crystal  space group  theory  volume per atom [Å³ per atom]
Pd4B  C2/c  r²SCAN  13.6